formula & space group & case & theory & remark & result \\
\hline
potassium iridium sulfide KIrS2 & P3m1, #156 & - & TASK & - & calculated band gap 1.99 eV \\
Sn7Ge6Pb2Si & Pm, #6 & - & DFT (r2SCAN) & - & volume 30.1 Å³/atom \\
Sn4GeTe5 & I4, #79 & +2.25% shear strain between [100] and [001] & DFT (r2SCAN) & - & mean distance to the nearest neighbour 2.963 Å; shortest distance from Ge to its first shell of neighbours 2.794 Å; longest distance from Ge to its first shell of neighbours 3.287 Å \\
Ti-Ag-Ga compound Ti3AgGa2 & P4/mmm, #123 & - & hybrid DFT (HSE06) & - & volume 16.0 Å³/atom \\
Sc3Br2ClI6 & Cm, #8 & - & r²SCAN+D3(BJ) & - & density 3.557 g/cm³; mean distance to the nearest neighbour 2.551 Å; lattice constant a 13.89 Å; lattice constant b 13.22 Å; lattice constant c 6.138 Å; β of the conventional cell 115.3 ° \\
HfSe & P-6m2 & - & DFT (r2SCAN) & - & elastic constant C33 257.6 GPa; elastic constant C44 131.2 GPa; Poisson's ratio (Hill average) 0.248; longitudinal speed of sound in a polycrystal 4.756 km/s; transverse speed of sound in a polycrystal 2.753 km/s; elastic Debye temperature 339.6 K \\
cesium strontium fluoride CsSr2F5 & I4/mmm, #139 & - & DFT (PBEsol) & - & lowest optical phonon at the zone centre (negative if imaginary) -50.24 cm⁻¹; mean electronic relative permittivity 2.284; long-wavelength refractive index (mean over directions) 1.511; birefringence (extraordinary less ordinary index) -0.026 \\
IrInO4 & P21/c & - & HISS & doubtful & calculated smallest direct gap 1.319 eV \\
Fe-Co-Ni compound FeCo3Ni2 & P2/m, #10 & - & PBEsol+DMFT & - & largest lasting moment of a d shell in the paramagnet 1.784 μB; largest instantaneous moment of a d shell 2.368 μB \\
ScZn2SbS3O3 & P1, #1 & - & DFT (PBEsol) & doubtful & mean electronic relative permittivity 7.644; long-wavelength refractive index (mean over directions) 2.765 \\
Cs2ZrBr6 & P-3m1 & - & r²SCAN+rVV10 & doubtful & hole mass (harmonic mean over directions) 1.335 m_e \\
MgPd5 & Cmmm & -1.2% biaxial strain in the (001) plane & hybrid DFT (HSE06) & without LO-TO splitting & highest zone-center phonon frequency 259 cm-1 \\